Computed values

O vacancy near the interface of monoclinic-phase ZrO2(001) on an amorphous SiO2 layer, 0.7 Å into the monoclinic ZrO2 from interface 1, total charge +1, reaction: H in the O vacancy → the vacancy + H on a nearby anion
functional: HSE06 + transition-state theory with a kT/h prefactor
remark: one path at one site in one model; not checked against measurements
log10 of the zero-point-corrected forward rate per second (at 125 °C): -21.0
log10 of the zero-point-corrected forward rate per second (at 400 °C): -6.9

an isolated pair of neutral Ga and Sr atoms, lowest electronic state found, relative to the separate atoms
functional: scalar-relativistic PBE0
remark: not checked against measurements
interaction energy (1.2 Å apart): 62.73 eV
interaction energy (1.3 Å apart): 42.87 eV
interaction energy (1.4 Å apart): 29.63 eV
interaction energy (1.5 Å apart): 20.75 eV
interaction energy (1.6 Å apart): 14.72 eV
interaction energy (1.8 Å apart): 7.575 eV

bare Si(100) in the p(2×2) buckled-dimer reconstruction, Cl atom (bonded to Si of the surface) of reacted SiHCl3 (split into Cl2HSi (on Si) and Cl (on Si)), coverage 0.85 per nm²
functional: PBEsol ΔSCF on r2SCAN+rVV10 geometries
remark: its lab check passed, but had no case like this; other products may be lower
core-level Cl 2p3/2 binding energy (from the vacuum level of the adsorbate-free surface, calibrated to one measured line): 203.99 eV

Co substituting for Si at the coincidence interface of B20 CoSi(001) with Ru(0001), one antisite atom per 0.96 nm², matched at 5:15 surface cells, rotated by 11.6°, Ru strained by 2.5% and -1.4%
functional: RPBE
remark: not checked against measurements; an idealized interface, with no sites tried inside the Ru; the interface was relaxed in a higher electronic state
segregation energy from a substitutional site in bulk CoSi (negative if bound) (most stable site): -0.49 eV

amorphous InGaZnO4 (cooled at 270 K/ps), Zn atom (bonded to 4 O at 1.92 to 2.02 Å) (the higher in coupling of 2 such), defect-free, quenched sample 1
functional: HSE06 on r2SCAN geometries
remark: such values missed their lab check; a learned potential made the glass
quadrupole coupling C_Q of ⁶⁷Zn: 21.8 MHz

free pair of neutral iridium and mercury atoms, lowest electronic state found, head-on collision, by centre-of-mass energy
functional: scalar-relativistic ωB97M-V
remark: not checked against measurements; lacks spin-orbit coupling, which matters here
distance of closest approach (at 1 eV): 2.205 Å
distance of closest approach (at 3 eV): 2.043 Å
distance of closest approach (at 10 eV): 1.817 Å
distance of closest approach (at 30 eV): 1.569 Å
distance of closest approach (at 100 eV): 1.285 Å

free pair of neutral silicon and tungsten atoms, lowest electronic state found, classical scattering by the repulsive part of the potential, W striking Si at rest, by laboratory energy
functional: scalar-relativistic r2SCAN
remark: not checked against measurements
nuclear stopping cross section (at 755 eV): 682 eV Å²
nuclear stopping cross section (at 2264 eV): 1260 eV Å²
nuclear stopping cross section (at 7546 eV): 2170 eV Å²
nuclear stopping cross section (at 22638 eV): 3310 eV Å²

TaN(001)/amorphous HfO2/TaN(001) with an excess of 4.8 O atoms nm⁻², O vacancy (2.0 Å into the amorphous HfO2 from the electrode's outer plane; nearest its centre are N at 1.2 Å, O at 1.8 Å and Ta at 2.0 Å) in a stack
functional: PBEsol on r2SCAN geometries
remark: atoms' shifts narrowly missed their lab check; one small model of the interface; the stack has a lower, rebuilt form; includes a wider rearrangement of the stack; atoms move off their sites; a lower structure may be missing
initial-state N 1s binding-energy shift caused by the defect (one atom 1.2 Å from the defect's centre): -1.35 eV
initial-state O 1s binding-energy shift caused by the defect (one atom 1.8 Å from the defect's centre): 0.28 eV
initial-state Ta 4f binding-energy shift caused by the defect (one atom 2.0 Å from the defect's centre): -0.03 eV
initial-state Hf 4f binding-energy shift caused by the defect (one atom 2.2 Å from the defect's centre): -0.32 eV
initial-state O 1s binding-energy shift caused by the defect (one atom 2.3 Å from the defect's centre): -0.10 eV
initial-state Hf 4f binding-energy shift caused by the defect (one atom 2.4 Å from the defect's centre): 0.29 eV

TiNI2* + H* → TiNI* + HI* on TiN(100) (N/Ti termination)
functional: r2SCAN+rVV10//rev-vdW-DF2
remark: the same calculation in rev-vdW-DF2 missed its lab check; only an estimate, as no saddle converged; the top lies below the separated reactants or products
activation barrier from the separately adsorbed reactants: 2.40 eV

the gas-phase reaction Ru(acac)2(CO)2 + NH3 → Ru(NH2)(acac)(CO)2 + Hacac, acac: acetylacetonato
functional: ωB97M(2)//PBE0-D3(BJ)
remark: not checked against measurements
reaction enthalpy at 298 K: 146.9 kJ/mol

hydroxylated monoclinic HfO2(-111), with 2.3 terminal OH and 2.3 bridging OH per nm², Hf atom (in C4H11HfN2; bonded to 2 N and C, and to 2 O of the surface) of the adsorbed product of the step O-Hf(NMe2)3* → O-Hf(NMe2)(NMeCH2)* + HNMe2 (earlier: Hf(NMe2)4 binds at O-H and loses NMe2 as HNMe2), coverage 0.76 per nm²
functional: HSE06 ΔSCF on r2SCAN+rVV10 geometries
remark: its lab check passed, but had no case like this; its calibration, in a metal, may not carry over; the product may have lower forms; less sure for a transition metal in a compound
core-level Hf 4f7/2 binding energy (from the vacuum level of the adsorbate-free surface, calibrated to one measured line): 20.41 eV

reaction Ru(EtCp)* → Ru(cyclo[C(CH2CH3)CCHCHCH])* + H* on Ru(10-15)
functional: rev-vdW-DF2
remark: the barrier may be far too high, as the path may not begin at the reactant's lowest pose
C-H distance in the transition state (breaking bond): 1.54 Å
magnitude of the transition state's imaginary frequency (rigid slab): 989 cm-1
net Bader charge on the adsorbate in the transition state: -0.11 e
zero-point correction to the forward barrier: -0.14 eV

second transition state in the aqueous oxidation of the Si-C bond of Si(OH)3-CH2SiH3 (a cluster model of SiC or SiCO) by H2SO5, 3 further explicit waters, etchant at 1 mol/L, its parts already together, multistep oxidation; at this point: C-O forms, Si-C breaks, O-O breaks and H transfer
functional: B3LYP-D4/C-PCM
Si-C distance (bond to the leaving group): 2.021 Å
magnitude of the imaginary frequency: 507 cm-1

bare WZ ZnO (10-10) surface, etch step *Zn + *OH + HCl(g) → *Zn-Cl + H2O(g) (HCl turning OH into H2O; once the site has reacted with 1 HCl), 1.34 nm² cell
functional: r2SCAN+rVV10
remark: not checked against measurements
reaction energy (from the separated reactants to the separated products): -0.30 eV

single W adatom on a pseudomorphic W overlayer one atomic layer thick on Ta(110)
functional: transition-state theory on r2SCAN+rVV10
remark: not checked against measurements; the added element's arrangement is assumed
rate per path of hopping in the easiest direction (25 °C): 1.6e-08 s⁻¹
rate per path of hopping in the easiest direction (100 °C): 0.00019 s⁻¹
rate per path of hopping in the easiest direction (250 °C): 8.2 s⁻¹
rate per path of hopping in the easiest direction (400 °C): 3000 s⁻¹

Si adatom on free-standing monolayer 2H-WSe2
functional: HSE
remark: not checked against measurements
formation energy when neutral (from diamond-structure Si): 3.68 eV

Ru/o-HfO2/Ru stack in short circuit ((111)-oriented Pca2_1 film, (0001)-oriented metal), 6 cation planes thick, hcp Ru strained to fit the film, abrupt single-domain model, polarization counted from cubic fluorite
functional: RPBE on r2SCAN+rVV10 geometries
remark: not checked against measurements
out-of-plane electric field in the film (negative if it opposes the polarization): 1.3 MV/cm

sinoite (disilicon dinitride oxide), Ta substitutional on Si
functional: DD-RSH-CAM
remark: this method missed its lab check on levels
emission width at 300 K (hole capture at charge 0): 0.78 eV

reaction of adsorbed NH2 with adsorbed O to form adsorbed NH and adsorbed OH on the Si-terminated (110) facet of Mo3Si
functional: harmonic transition-state theory on rev-vdW-DF2
remark: this method missed its lab check on barriers; a lower minimum lies just before the saddle
log10 of the forward rate constant in s⁻¹ (200 °C, per site at unit coverages): 6.4
log10 of the forward rate constant in s⁻¹ (300 °C, per site at unit coverages): 7.6
log10 of the forward rate constant in s⁻¹ (400 °C, per site at unit coverages): 8.4

epitaxial V film lattice-matched in plane to the bare TiC(100) substrate
functional: rev-vdW-DF2
remark: the same calculation in r2SCAN+rVV10 missed its lab check on wetting
energy per atom to add monolayer 1 from the unstrained bulk metal (negative if it wets): 0.99 eV
energy per atom to add monolayer 2 from the unstrained bulk metal: -0.38 eV
energy per atom to add monolayer 3 from the unstrained bulk metal: -0.21 eV
change in surface energy from the first monolayer, against the bulk metal: 1.69 J/m²

AlI3* + ScI3* → AlI4* + ScI2* step on the (111) surface of Al3Sc with mixed Al/Sc termination
functional: rev-vdW-DF2
remark: this method missed its lab check; the barrier may be too low, as DFT didn't follow the whole path; only an estimate, as no saddle converged; the top lies below the separated reactants or products
activation barrier from the separately adsorbed reactants: 0.96 eV

BH3* → BH2* + H* on Ir(111)
functional: harmonic transition-state theory on RPBE//rev-vdW-DF2
remark: the saddle is mainly another motion than the bond's breaking; further bonds break past the saddle
log10 of the forward rate constant in s⁻¹ (200 °C): 13.0
log10 of the forward rate constant in s⁻¹ (300 °C): 13.1
log10 of the forward rate constant in s⁻¹ (400 °C): 13.1
log10 of the backward rate constant in s⁻¹ (300 °C, per site at unit coverages): 12.8
log10 of the reaction probability per collision from the gas (300 °C): 0.0

the aqueous cleavage of the Si-Si bond of SiH2(OH)-SiH2OH (a cluster model of silicon) by OH⁻, 3 further explicit waters, etchant at 1 mol/L, associative path
functional: ωB97M-V/SMD//B3LYP-D4
remark: this method missed its lab check
electronic energy of the product complex relative to the separated reactants: -216.5 kJ/mol

ordered InAs0.25P0.75 [P-43m, #215], C substitutional on P, an ordered alloy
functional: HSE
distance from the C atom to its nearest neighbour, In (charge -1): 2.22 Å
displacement of the C atom from the lattice site (charge -1): 0.01 Å